Computed values

When Ag4Sr3Sb4 [Immm, No. 71] is calculated with a learned potential, harmonic, on a structure that the potential relaxed and DFT didn't, the lowest Γ-point optical phonon frequency from a machine-learned potential (negative if imaginary) is -13 cm⁻¹, the maximum phonon frequency at Γ from a machine-learned interatomic potential (no NAC) is 162 cm⁻¹, the minimum phonon frequency over cell-doubling q-points with a machine-learned interatomic potential (negative values denote imaginary frequencies) is -21 cm⁻¹, the largest imaginary phonon frequency from a machine-learning potential (given as negative, 0 if none) is -21 cm⁻¹ and the phonon ω_max (MLIP) is 165 cm⁻¹.
When MnNiCuO4 [P4_322, No. 95] is calculated with a learned potential, harmonic, on a structure that the potential relaxed and DFT didn't, the lowest Γ-point optical phonon frequency from a machine-learned potential (negative if imaginary) is 94 cm⁻¹, the maximum phonon frequency at Γ from a machine-learned interatomic potential (no NAC) is 682 cm⁻¹, the minimum phonon frequency over cell-doubling q-points with a machine-learned interatomic potential (negative values denote imaginary frequencies) is 34 cm⁻¹, the largest imaginary phonon frequency from a machine-learning potential (given as negative, 0 if none) is 0 cm⁻¹, the phonon ω_max (MLIP) is 682 cm⁻¹ and the ⟨ω_ph⟩ (ML potential) is 368 cm⁻¹.
We ran a learned potential, harmonic, on a structure that the potential relaxed and DFT didn't on Gd3GaO6 [Cmc21] and found that its lowest Γ-point optical phonon frequency from a machine-learned potential (negative if imaginary) is 74 cm⁻¹, its maximum phonon frequency at Γ from a machine-learned interatomic potential (no NAC) is 667 cm⁻¹, its minimum phonon frequency over cell-doubling q-points with a machine-learned interatomic potential (negative values denote imaginary frequencies) is 60 cm⁻¹, its largest imaginary phonon frequency from a machine-learning potential (given as negative, 0 if none) is 0 cm⁻¹, its phonon ω_max (MLIP) is 671 cm⁻¹ and its ⟨ω_ph⟩ (ML potential) is 318 cm⁻¹.
We ran a learned potential, harmonic, on a structure that the potential relaxed and DFT didn't on GdTlK2I6 [P2_1/c, No. 14] and found that its lowest Γ-point optical phonon frequency from a machine-learned potential (negative if imaginary) is 12 cm⁻¹, its maximum phonon frequency at Γ from a machine-learned interatomic potential (no NAC) is 139 cm⁻¹, its minimum phonon frequency over cell-doubling q-points with a machine-learned interatomic potential (negative values denote imaginary frequencies) is -9 cm⁻¹, its largest imaginary phonon frequency from a machine-learning potential (given as negative, 0 if none) is -9 cm⁻¹ and its phonon ω_max (MLIP) is 154 cm⁻¹.
When Ni2Fe3 [P4/mmm, No. 123] is calculated with a learned potential, harmonic, on a structure that the potential relaxed and DFT didn't, the lowest Γ-point optical phonon frequency from a machine-learned potential (negative if imaginary) is 58 cm⁻¹, the maximum phonon frequency at Γ from a machine-learned interatomic potential (no NAC) is 302 cm⁻¹, the minimum phonon frequency over cell-doubling q-points with a machine-learned interatomic potential (negative values denote imaginary frequencies) is 28 cm⁻¹, the largest imaginary phonon frequency from a machine-learning potential (given as negative, 0 if none) is 0 cm⁻¹, the phonon ω_max (MLIP) is 313 cm⁻¹ and the ⟨ω_ph⟩ (ML potential) is 204 cm⁻¹.
When elpasolite K2NaScF6 [Fm-3m] is calculated with a learned potential, harmonic, on a structure that the potential relaxed and DFT didn't, the lowest Γ-point optical phonon frequency from a machine-learned potential (negative if imaginary) is -75 cm⁻¹, the maximum phonon frequency at Γ from a machine-learned interatomic potential (no NAC) is 552 cm⁻¹, the minimum phonon frequency over cell-doubling q-points with a machine-learned interatomic potential (negative values denote imaginary frequencies) is -72 cm⁻¹, the largest imaginary phonon frequency from a machine-learning potential (given as negative, 0 if none) is -75 cm⁻¹, the phonon ω_max (MLIP) is 599 cm⁻¹ and the octahedral rotation mode frequency from a machine-learning interatomic potential (negative values denote imaginary modes) is -75 cm⁻¹.
When Zn3PtSr3 [Imm2, No. 44] is calculated with a learned potential, harmonic, on a structure that the potential relaxed and DFT didn't, the lowest Γ-point optical phonon frequency from a machine-learned potential (negative if imaginary) is 47 cm⁻¹, the maximum phonon frequency at Γ from a machine-learned interatomic potential (no NAC) is 187 cm⁻¹, the minimum phonon frequency over cell-doubling q-points with a machine-learned interatomic potential (negative values denote imaginary frequencies) is 24 cm⁻¹, the largest imaginary phonon frequency from a machine-learning potential (given as negative, 0 if none) is 0 cm⁻¹, the phonon ω_max (MLIP) is 190 cm⁻¹ and the ⟨ω_ph⟩ (ML potential) is 102 cm⁻¹.